Crystal, Space group, System, Method, Remark, Result
calcium hexafluoroplumbate(IV), Fm-3m, under 4 GPa, BLYP, without LO-TO splitting, highest-frequency Γ mode without LO–TO splitting 582 cm-1
trimagnesium dinitride, R-3c, under 4 GPa, PET-OMat-S (machine-learned potential), -, V/N 12 Å³ per atom